Simulation summary

| Formula | Case | Method | Remark | Energy relative to the bulk cubic (fluorite, Fm-3m) phase and free H2O at 0 K [meV per cation] |
|---|---|---|---|---|
| 8-cation-layer CeO₂(110) slab (fluorite, Fm-3m) in vacuum | with 1 H2O taken up on each face per 42 Å² cell | one-shot HSE06 on r²SCAN+rVV10 orbitals and geometries | not checked against measurements | 240.6 |